Calculated properties

[LDA] monoclinic Mg2Sb2SeS3I2 [Cm]: hole eff. mass (directional harmonic avg.) = 0.617 m0, MgSbSe2I–MgSbS2I mixing energy (C2/m endmembers as reference) = -1.124 meV per atom
[DSH] cubic AlP: calculated energy gap = 2.51 eV; vs lab value: band gap 2.45 eV (zincblende, 298 K, indirect)